Computed values

r2SCAN predicts that Sc2CoIn (P4/mmm) ((100)-plane biaxial strain: -1%) has a D(E) averaged from about 0.2 eV below to about 0.2 eV above EF of 0.421 states/eV per atom, a mean Fermi velocity ⟨vF⟩ of 4.705 10⁵ m/s, an electron spin polarization in an energy window around EF of -0.93 %, a maximum atom-resolved spin moment of 1.546 μ_B, a total energy per atom referenced to zero strain of 1.964 meV atom⁻¹ and an average in-plane stress (tensile positive) of -1.706 GPa.